Simulation summary

Q: What does ωB97M(2)//PBE0-D3(BJ) give for the gas-phase reaction W(OMe)6 + H2O → W(OH)(OMe)5 + MeOH (remark: not checked against measurements; the barrier from the reactants' complex may be much higher)?
A: The single-step enthalpy barrier at 298 K from separated reactants is 55.0 kJ/mol.

Q: What does ωB97M-V//ωB97X-D3(BJ) give for the gas-phase oxidative addition MoCp2 + CH3OH → MoH(CH3O)Cp2 (remark: this method missed its lab check on activation energies)?
A: The 298 K activation enthalpy for the singlet channel measured from the separated-reactant asymptote is 55.0 kJ/mol.

Task: estimate the r2SCAN-D4//PBE0-D3(BJ) result for the gas-phase reaction WOF4 + NH3 → WOF3(NH2) + HF (remark: not checked against measurements; the barrier from the reactants' complex may be much higher).
Answer: single-step enthalpy barrier at 298 K from separated reactants 72.6 kJ/mol

Task: estimate the PBE0-D3(BJ)//ωB97X-D3(BJ) result for the gas-phase reaction Mo(cyclo[CH2CHCHCHCHCHCH])(CO)2 + HOSiH2OSiH2OH → MoH(cyclo[CH2CHCHCHCHCHCH])(OSiH2OSiH2OH)(CO)2 (second reactant: a molecular model of a pair of neighbouring silanols; surface modeled: silica) (remark: not checked against measurements; a proton relay through the neighboring OH wasn't searched, and can be far lower).
Answer: 298 K activation enthalpy for the singlet channel measured from the separated-reactant asymptote -17.8 kJ/mol

Q: What does ωB97M(2)//PBE0-D3(BJ) give for the gas-phase reaction ZrCl3(NHiPr) → ZrCl3(NH2) + propene (remark: not checked against measurements)?
A: The single-step barrier height in enthalpy at 298 K is 284.3 kJ/mol.

Task: estimate the RPBE//PBE0-D3(BJ) result for the gas-phase reaction AlH(CH3)I → Al(CH3) + HI (remark: the same calculation in ωB97M-V missed its lab check on main-group barriers; the saddle lies below the separated products).
Answer: activation enthalpy of an individual reaction step at 298 K 209.6 kJ/mol

Q: What does r2SCAN+rVV10//PBE0-D3(BJ) give for the gas-phase reaction Nb(N(CH3)2)5 → NbH(N(CH3)2)4 + CH3NCH2 (remark: the same calculation in ωB97M-V missed its lab check on main-group barriers; the saddle lies below the separated products)?
A: The activation enthalpy of an individual reaction step at 298 K is 153.2 kJ/mol.

Task: estimate the PBE0-D3(BJ)//ωB97X-D3(BJ) result for the gas-phase reaction Si(OCH3)3(CH2CH2CH3) + Si(NH2)4 → Si(NH2)3(NHSi(OCH3)2(CH2CH2CH3)) + CH3OH (second reactant: a molecular model of an amino group; surface modeled: silicon nitride) (remark: not checked against measurements).
Answer: 298 K activation enthalpy for the singlet channel measured from the separated-reactant asymptote 96.3 kJ/mol

Q: What does r2SCAN-D4//PBE0-D3(BJ) give for the gas-phase reaction La(OiPr)3 → La(OH)(OiPr)2 + propene (remark: not checked against measurements)?
A: The single-step barrier height in enthalpy at 298 K is 263.1 kJ/mol.

Q: What does CCSD(T)//PBE0-D3(BJ) give for the gas-phase reaction SiH2I2 → SiI2 + H2 (remark: the same calculation in ωB97M-V missed its lab check)?
A: The single-step barrier height in enthalpy at 298 K is 263.2 kJ/mol.

Q: What does rev-vdW-DF2//PBE0-D3(BJ) give for the gas-phase reaction SiI3OC(CH3)(CHC(CH3)(O)) → CH3CCC(CH3)O + SiI3OH (remark: the same calculation in ωB97M-V missed its lab check on main-group barriers)?
A: The activation enthalpy of an individual reaction step at 298 K is 284.0 kJ/mol.

Task: estimate the ωB97M(2)//PBE0-D3(BJ) result for the gas-phase reaction CH3CH2I → C2H4 + HI (remark: the same calculation in ωB97M-V missed its lab check on main-group barriers).
Answer: activation enthalpy of an individual reaction step at 298 K 230.9 kJ/mol